Calculated properties

Crystal & Method & Remark & Internal Hf-N bond length of the adsorbate [Å] \\
\hline
Hf(NH3)Cp2 adsorbed on Hf/N-terminated HfN(100) & rev-vdW-DF2 & some starts fell apart, so it may be short-lived & 2.40 \\